Calculated properties

Crystal & Case & Functional & Remark & Result \\
\hline
AlH(CH3) adsorbed on Al/Sc-terminated Al3Sc(111) precovered with 5.2 I per nm² & 1.16 nm² cell & rev-vdW-DF2 & this method missed its lab check on clean surfaces & formation energy (against Al(s) and CH4(g)) 0.01 eV \\
Si vacancy near the interface of an Al$_{2}$O$_{3}$ layer on 4H-SiC(0001) & 5.9 Å into the 4H-SiC from interface 1, the Si face, (0001), of 4H-SiC against Al2O3, at a site bonded to 4 C, Fermi level at the VBM of 4H-SiC, against Si & DFT-HSE06 & one site in one model; not checked against measurements & formation energy (charge -1) 9.53 eV; formation energy (charge -2) 11.94 eV; formation energy (charge -3) 14.65 eV; formation energy (charge -4) 17.82 eV \\
W vacancy near the interface of a-HfO$_{2}$ on single-layer WS$_{2}$ & 3.1 Å into the monolayer WS2 from interface 2, at a site bonded to 6 S, Fermi level at the VBM of monolayer WS2, against bcc W & HSE06+D3(BJ) & one site in one model; a hybrid's energy for a metal is a doubtful reference; not checked against measurements & formation energy (charge 0) 7.64 eV \\
an O vacancy near the interface of HfO2 on GaAs(110) & 2.0 Å into the amorphous HfO2 from interface 1, the upper (110) face of GaAs against HfO2, at a site bonded to 3 Hf, Fermi level at the VBM of GaAs, against O2 molecules & DFT-HSE06 & one site in one model; a lower structure may be missing; not checked against measurements & formation energy (charge +2) 5.51 eV \\
HCOO* on hfac-precovered Ir(211) (1.6 hfac/nm²) & 1.82 nm² cell, hfac: hexafluoroacetylacetonate & rev-vdW-DF2 & this method missed its lab check on clean surfaces & formation energy (against H2O(g), CH4(g) and H2(g)) 0.39 eV \\
Al(C2H5)2Cp adsorbed on Al-terminated D023-ZrAl3(110) & - & optB88-vdW//rev-vdW-DF2 & the same calculation in rev-vdW-DF2 missed its lab check; some starts fell apart, so it may be short-lived & formation energy (against Al(C2H5)2Cp(g)) -1.41 eV; formation energy (against Al(s), CH4(g) and H2(g)) 7.00 eV \\
Al(acac)I adsorbed on Al-terminated Ni2Al3(10-11) & acac: acetylacetonate & rev-vdW-DF2 & this method missed its lab check & formation energy (against Al(s), CH4(g), H2O(g), HI(g) and H2(g)) 0.09 eV \\
C$_{2}$H$_{5}$ adsorbed on Ru(0001) already carrying 2.9 CH$_{2}$CHCH$_{2}$ adsorbates per square nanometre & in-plane cell area 1.02 nm² & r2SCAN+rVV10//rev-vdW-DF2 & the same calculation in rev-vdW-DF2 missed its lab check on clean surfaces & formation energy (against CH4(g) and H2(g)) 0.96 eV; change in adsorption energy from the clean surface (positive if weaker) 0.25 eV \\
COOH adsorbed on Rh(100) & - & rev-vdW-DF2 & this method missed its lab check & formation energy (against H2O(g), CH4(g) and H2(g)) 0.93 eV \\
a Ga vacancy near the interface of SiO2 on the polar faces of Al0.25Ga0.75N & 5.8 Å into the Al0.25Ga0.75N from interface 1, the metal face, (0001), of Al0.25Ga0.75N against SiO2, at a site bonded to 4 N, Fermi level at the VBM of Al0.25Ga0.75N, against α-Ga & HISS & one site in one model; a broken-symmetry spin state; a hybrid's energy for a metal is a doubtful reference; not checked against measurements & formation energy (charge +1) 6.47 eV \\
SiHCl$_{2}$ adsorbed on a Ni/Si-terminated NiSi(111) slab already carrying 0.6 iPr-dad per nm² & 1.54 nm² cell, iPr-dad: 1,4-diisopropyl-1,4-diazabutadiene & RPBE//rev-vdW-DF2 & the same calculation in rev-vdW-DF2 missed its lab check on clean surfaces & formation energy (against HCl(g), SiH4(g) and H2(g)) -1.92 eV \\
CHOH adsorbed on Mo(321) precovered with 9.0 CO per nm² & 1.11 nm² cell & r2SCAN+rVV10//rev-vdW-DF2 & the same calculation in rev-vdW-DF2 missed its lab check on clean surfaces; the layer rearranges into a higher form than its reference, and a lower one may exist; the layer has a lower arrangement that the search missed; the search may have missed a lower arrangement of the layer & formation energy (against CH4(g), H2O(g) and H2(g)) 1.40 eV; change in adsorption energy from the clean surface (positive if weaker) 0.38 eV \\